First-principles data

CuInSi₂O₆ (R3) / B3PW91 / calculated E_gap (HOMO-LUMO) 2.352 eV
CaPt₂In (P6₃/mmc), (101̄0) face, 3.9 Å thick film / rev-vdW-DF2 (remark: doubtful: it includes the strain energy of another functional's geometry) / surface energy σ 1.4 J/m2
VNbO₄ (I4₁/a), (001) face, 5.1 Å thick film / HSE06 / calculated band-gap energy 1.9 eV
CdSe (P4₂/mnm), (101) face, 11.2 Å thick film / HSE06 / avg. NN distance rNN 2.585 Å / slab thickness d between the centres of the outermost atoms 9.492 Å / minimum nearest-neighbour distance 2.546 Å
LaSnSe (P4/nmm) / r²SCAN+SOC / average volume per atom 29 Å³ per atom
Cs₂CaF₄ (I4/mmm), (001) face, 22.1 Å thick film / vdW-DF3-opt2 / calculated direct gap Eg,dir 5.136 eV
Zr4Rh4SbAs3 (P-43m) / GAM / E_f -0.5 eV per atom
Pt₅Cu₃ (R3̄m) / r²SCAN / unit-cell parameter a 5.444 Å / c-axis lattice parameter 13.15 Å
Ag₂CuAl₅ (Cmmm) / MS-B86bl / electronic density of states near the Fermi level (within about 0.4 eV) 0.351 states/eV per atom
PdGaAl (I4mm), Zn substituting for Ga, 1 in 9 / PET-MAD-S 1.6 (machine-learned potential) / substitutional energy -0.3 eV
MgCdZnTe₃, film with its surfaces parallel to the (010) planes, film thickness ~9 Å, plane indexed on the ordered lattice / HSE06 / E_vac − E_CBM 3.2 eV
Pb₃Sn₂S₂Se₃ (R3m), Br replacing S (next to 6 Pb), 12.5% Br doping / GGA-PBEsol / calculated E_gap (HOMO-LUMO) 0.000 eV
Cs₂TlCl₅ (I4mm), (100) face, 19.3 Å thick film / r²SCAN+SOC (remark: doubtful: it includes the strain energy of another functional's geometry) / surface energy σ 0.1 J/m2
In2GaAl2As5 (Imm2), (010) surface, 6.2 Å film / HSE06 / calculated band-gap energy 0.7 eV
Nb6Mo5Pt (Immm) / GGA-PBEsol / electronic density of states near the Fermi level (within about 0.4 eV) 0.600 states/eV per atom / G_VRH 98.18 GPa / polycrystalline Young's modulus (Hill) 258.6 GPa / polycrystalline Poisson's ratio ν (Hill average) 0.317 / longitudinal sound speed in the polycrystalline material 5.916 km s⁻¹ / transverse acoustic velocity vT in polycrystalline form 3.062 km s⁻¹
ZrNbSn₂Te₇Se (Pm) / rev-vdW-DF2 / E_f -0.4 eV per atom